Compound, Case, Functional, Remark, Valence band maximum below the vacuum level [eV]
Al1 Cl6 Sc1, "nanosheet, biaxial in-plane strain ε = +3%", LDA, -, 8.31
I1 N1 Zr1, nanosheet, PBEsol, -, 5.78
SnGeO4, sheet, vdW-DF-cx, -, 8.58
Bi1 Ge1 Sc1 Te4, "nanosheet, biaxial in-plane strain ε = +1.5%", mTASK, doubtful, 6.08
ThNI, sheet, r²SCAN, -, 6.21
Cl2 Zn1, nanosheet, vdW-DF-C09, -, 7.91
Se1 Sn1 Te1, "nanosheet, biaxial in-plane strain ε = +2%", HSE06, -, 6.02
Cd1 O6 Sn5, "nanosheet, biaxial in-plane strain ε = -0.8%", r²SCAN, doubtful, 4.99
Mo1 S3 Se1 W1, "nanosheet, +1% in-plane uniaxial strain perpendicular to the shortest lattice vector", HISS, doubtful, 6.49
S4 Se2 Sn3, "nanosheet, biaxial in-plane strain ε = +3%", PBEsol+D3, -, 6.38
Am1 Br1 O1, "nanosheet, biaxial in-plane strain ε = +0.75%", PBEsol+U, -, 6.53
BiSbTe3, "sheet, +2% uniaxial strain along a shortest lattice vector", PBEsol+D3(BJ), -, 5.15
Hf4 Se3 Te5, nanosheet, r2SCAN+rVV10, -, 4.93
Bi1 Ge1 S4 Sb1, nanosheet, rev-vdW-DF2, -, 5.85
Mo1 Se1 Te1, nanosheet, HSE06@PBE, doubtful, 4.87
I3 Y1, nanosheet, EV93, -, 5.47
InGa2TeSe2, "sheet, +1% uniaxial strain in its plane, at right angles to a shortest lattice vector", HSE06@PBE, doubtful, 5.62
In1 Se1, nanosheet, LDA, -, 6.20
As5 P1, "nanosheet, biaxial in-plane strain ε = +3%", LDA, doubtful, 4.56
Pb1 Se2 Sn1, nanosheet, HSE06@PBE, doubtful, 5.91
Hf1 Se6 Sn2, nanosheet, r²SCAN, -, 6.23
Hf1 Se8 Ti2 Zr1, nanosheet, HSE06, -, 5.79
Cd1 O6 Pb5, nanosheet, PBEsol, doubtful, 4.58
Mo2 S2 Se1 Te1, "nanosheet, biaxial in-plane strain ε = +0.8%", PBEsol, doubtful, 5.70